Calculated properties

crystal; space group; method; net magnetic moment [μB/atom]
Bi2CuPd5; Pmma, #51; r²SCAN; 0.00
BaC2CoO6; R-3, #148; r²SCAN; 0.00
SbSi9; P-3m1, #164; r²SCAN+rVV10; 0.00
CeNi4Sn; F-43m, #216; r²SCAN; 0.14